Simulation summary

| formula | symmetry | case | functional | remark | result |
|---|---|---|---|---|---|
| Ni2Co3Ge | P-3m1 | - | WC | - | average DOS within approximately ±0.2 eV of the Fermi level 1.433 states/eV per atom; spin polarization near the Fermi level -62.64 %; largest on-site spin moment 1.260 Bohr magnetons |
| C2Br6Zn | P21/c | at 2 GPa | rVV10 | - | average volume per atom 25 A^3/atom |
| FeGa2Al6 | P-62m | 120° spin spiral | DFT-LDA | - | theoretical bandgap 0.0 eV |
| Li3MgIn4 | P-4m2 | - | PET-OMAD-S (machine-learned potential) | without LO-TO splitting | highest optical phonon frequency at Γ 316 cm^-1 |